Simulation summary

1. TiV [Pmmn], fixed TiTa cell: PBEsol (remark: doubtful) mean Fermi speed 2.077 10⁵ m/s
2. Ti$_{12}$In$_{2}$SnSi [P$\bar{6}$m2]: MACE-MPA-0 (machine-learned potential) elastic stiffness coefficient c$_{11}$ 146.1 GPa, elastic stiffness coefficient c$_{12}$ 146.3 GPa, elastic stiffness coefficient c$_{13}$ 80.42 GPa, elastic stiffness coefficient c$_{33}$ 224.0 GPa, elastic stiffness coefficient c$_{44}$ 43.67 GPa
3. titanium dioxide(B) [C2/m], [010] axis strained uniaxially by +1.2%: SevenNet-0 (machine-learned potential) E$_{strained}$ − E$_{unstrained}$ 1.078 meV/atom, applied uniaxial stress (σ > 0 for tension) 2.373 GPa
4. fcc copper: MS2 D(E) averaged from about 0.2 eV below to about 0.2 eV above E$_{F}$ 0.297 states/eV per atom, mean Fermi speed 10.96 10⁵ m/s
5. MnCoPt$_{6}$ [P4mm]: SevenNet-l3i5 (machine-learned potential) mean atomic volume 15.0 Å³ per atom
6. Pd2PSb2Br [P21]: r²SCAN heat of formation -0.33 eV atom⁻¹
7. Sn$_{2}$GePb [Pmm2]: PBEsol heat of formation 0.15 eV atom⁻¹
8. SiO2 [P6222], +1.5% biaxial strain in the (10-10) plane: SCAN m$_{e}$* 0.52 m_e; vs experiment: SiO2 (amorphous): electron mass 0.5 m_e (film, tunnelling effective mass, thermally grown thin oxide, Fowler-Nordheim tunnelling)
9. VHf$_{2}$NbC$_{4}$ [Pmmm], -2% (001) biaxial strain: MACE-MPA-0 (machine-learned potential) E$_{strained}$ − E$_{unstrained}$ 17.07 meV/atom, average in-plane stress (tensile positive) -12.29 GPa
10. HfTaSiGe [Pmmm]: PET-OMAD-S (machine-learned potential) (remark: without LO-TO splitting) ω$_{max}$(Γ) 346 1/cm
11. TaNb2CN2 [Imm2], +1.5% biaxial strain in the (001) plane: r²SCAN mean atomic volume 11.2 Å³ per atom
12. Sn$_{3}$Ge$_{4}$Si$_{5}$ [P3m1]: PBEsol unit-cell parameter a 4.074 angstrom, lattice parameter c 20.26 angstrom, ρ 4.489 g/cc, average distance from each atom to its closest neighbor 2.459 angstrom, min. Si–1NN distance 2.371 angstrom, longest Si–X distance (X = first-shell neighbor) 2.536 angstrom
13. Si$_{2}$GeSn [P3m1], [0001] axis strained uniaxially by +1.5%: r²SCAN mean atomic volume 24.4 Å³ per atom
14. MgCdTe$_{2}$ [P4/mmm], [001] axis strained uniaxially by -1%: r²SCAN (remark: without LO-TO splitting) ω$_{max}$(Γ) 156 1/cm
15. AlC [P6$_{3}$/mmc]: r²SCAN calculated bandgap 0.00 eV
16. HfNbCN [P4/mmm], +1.5% (001) biaxial strain: SevenNet-0 (machine-learned potential) E$_{strained}$ − E$_{unstrained}$ 10.15 meV/atom, average in-plane stress (tensile positive) 9.009 GPa
17. MgZnO2 [R-3m], -1% uniaxial strain along [11-20]: PBEsol lowest q = 0 optical phonon frequency ν$_{opt}$ (minus sign if imaginary) 107.3 1/cm, average high-frequency dielectric constant 4.097, long-wavelength index of refraction (isotropic average) 2.024
18. Ga$_{2}$Al$_{4}$PAs$_{5}$ [P3m1]: GFN1-xTB (tight binding) shear modulus (VRH average) 30.62 GPa, isotropic Young's modulus in the Voigt–Reuss–Hill (VRH) scheme 79.30 GPa, elastic stiffness coefficient c$_{11}$ 110.0 GPa, elastic stiffness coefficient c$_{12}$ 48.85 GPa, elastic stiffness coefficient c$_{13}$ 33.13 GPa, elastic stiffness coefficient c$_{33}$ 129.4 GPa
19. Gd$_{3}$Ni$_{7}$B$_{2}$ [P6$_{3}$/mmc]: PBE+U mean atomic volume 13.6 Å³ per atom
20. MnFeNi$_{6}$ [P4/mmm], +0.8% (001) biaxial strain: PBE calculated bandgap 0.00 eV
21. Ga$_{3}$AlO$_{6}$ [Cm], -1.5% (001) biaxial strain: PBEsol unit-cell parameter a 11.97 angstrom, length of lattice vector b 2.962 angstrom, lattice parameter c 5.832 angstrom, ρ 5.495 g/cc, average distance from each atom to its closest neighbor 1.850 angstrom, min. O–1NN distance 1.829 angstrom
22. InGa3Te4 [P3m1]: HSE06@PBE calculated minimum direct band gap 0.810 eV
23. CaIn [Pm$\bar{3}$m], +2% [111] uniaxial strain, lateral dimensions fixed: LAK calculated bandgap 0.00 eV
24. NaAgCl$_{2}$ [R$\bar{3}$m]: rSCAN (remark: doubtful: it includes the strain energy of another functional's geometry) relative energy vs. P3m1 ordering 2.736 meV/atom
25. MgGeZnO$_{3}$ [P3m1]: PBE hole conductivity effective mass (directional harmonic mean) 2.026 m_e
26. Gd2Au2GaSb [P-6m2]: SevenNet-0 (machine-learned potential) heat of formation -0.84 eV atom⁻¹
27. ScSnSbSe$_{4}$, freestanding sheet: HSE06 calculated minimum direct band gap 1.053 eV
28. KNO3 [R3m]: LDA calculated bandgap 2.87 eV
29. AlB2-type tungsten diboride: PBE D(E) averaged from about 0.2 eV below to about 0.2 eV above E$_{F}$ 0.469 states/eV per atom, mean Fermi speed 7.230 10⁵ m/s
30. WMoN$_{2}$ [Cc], -2% (001) biaxial strain: r²SCAN D(E) averaged from about 0.4 eV below to about 0.4 eV above E$_{F}$ 0.363 states/eV per atom, average in-plane stress (tensile positive) -11.83 GPa
31. 3C-silicon carbide, -1% (111) biaxial strain: rSCAN calculated minimum direct band gap 5.022 eV; vs experiment: unstrained SiC (cubic, F-43m): smallest direct gap 6.0 eV (300 K)
32. MnPS3 [C2/m], +1.6% biaxial strain in the (001) plane: optB88-vdW net magnetization 0.00 μB per atom